Simulation summary

Within DFT-PBEsol, AgPb in P4/mmm is found to have a polycrystalline transverse sound velocity of 0.809 km/s and a ΘD (elastic) of 96.65 K.

Within PET-OMAD-S (machine-learned potential), Li8Te3S in Pm-3m is found to have a polycrystalline transverse sound velocity of 2.454 km/s and a ΘD (elastic) of 296.0 K.

Ag3Pb in Pm-3m was studied in EAM (force field), where its polycrystalline transverse sound velocity equals 1.265 km/s and its ΘD (elastic) equals 156.2 K.

rutile-type MgH2 (+1% strain applied along the [110] axis) was studied in DFT-PBEsol, where its polycrystalline transverse sound velocity equals 4.754 km/s and its ΘD (elastic) equals 725.3 K.

Within DFT (LDA), Sr3SnTe4 in Pm-3m is found to have a polycrystalline transverse sound velocity of 2.033 km/s and a ΘD (elastic) of 208.2 K.

Within PET-OMAD-S (machine-learned potential), Rh2AlZn intermetallic in P4/mmm, tetragonal is found to have a polycrystalline transverse sound velocity of 3.196 km/s and a ΘD (elastic) of 450.2 K.

Within DFT-PBEsol, Al3SbAs2 in I-4m2, tetragonal is found to have a polycrystalline transverse sound velocity of 2.989 km/s and a ΘD (elastic) of 338.9 K.

Within PET-OMAD-S (machine-learned potential), barium lead fluoride (Ba3PbF8) in Pm-3m, cubic is found to have a polycrystalline transverse sound velocity of 1.820 km/s and a ΘD (elastic) of 229.0 K.

Al3Sr2BaGe3H3 in R3, rhombohedral was studied in PET-OMAD-S (machine-learned potential), where its polycrystalline transverse sound velocity equals 2.873 km/s and its ΘD (elastic) equals 351.5 K.

Within PET-OMAD-S (machine-learned potential), Ag3Pt in Pm-3m is found to have a polycrystalline transverse sound velocity of 1.793 km/s and a ΘD (elastic) of 238.3 K.

Within PET-OMAD-S (machine-learned potential), ordered Ba0.25Sr0.75F2 in Pm-3m, cubic is found to have a polycrystalline transverse sound velocity of 2.605 km/s and a ΘD (elastic) of 338.4 K.

Ti3NbH8 in Pm-3m was studied in PET-OMAD-S (machine-learned potential), where its polycrystalline transverse sound velocity equals 1.371 km/s and its ΘD (elastic) equals 241.9 K.